Computed values

interstitial C near the SiO2/4H-SiC interfaces on both polar faces, 4.5 Å into the amorphous SiO2 from interface 2, the C face, (000-1), of 4H-SiC against SiO2, bonded to 1 O + 1 Si at charge +2, bonded to 1 O + 2 Si at charge -2 | HISS (remark: one site in one model; includes a wider rearrangement of the stack; not converged with the cell's size; the same calculation in HSE06 missed its lab check) | +2/+1 CTL referenced to the 4H-SiC VBM: 0.03 eV